First-principles data

Compound	Functional	Remark	Eth (thermochemical, 0 K) [eV]
process NbF4Cl(g) + e⁻ → NbF3Cl(g) + F⁺(g) + 2e⁻	r2SCAN-D4//ωB97X-D3(BJ)	not checked against measurements	22.88